Formula, Case, Theory, Result
BN adsorbed on the (110) facet of Al3Ta with Al as the terminating layer, -, rev-vdW-DF2, nearest-neighbour B_ads–Ta_surf distance 2.18 Å; nearest-neighbour B_ads–Al_surf distance 2.22 Å; nearest-neighbour N_ads–Al_surf distance 1.96 Å; intra-adsorbate B–N bond length 1.35 Å
BF3 adsorbed on bare Ta(110), "coverage 0.81 per nm², intact", rev-vdW-DF2, "shortest interfacial B-Ta bond, adsorbate B to substrate Ta 2.50 Å"